Simulation summary

Rh2Al5 (P6_3/mmc), Zn atom occupying a Rh lattice site (12-fold site), 1 of 8 replaced by PBEsol => DOS near EF (about ±0.4 eV) 0.264 states/eV per atom
ZrMo3C2N2 (C2/m), neutral C-on-N antisite, 32-atom cell, from the pure elements by r2SCAN+rVV10 (remark: doubtful: it includes the strain energy of another functional's geometry) => formation enthalpy 1.89 eV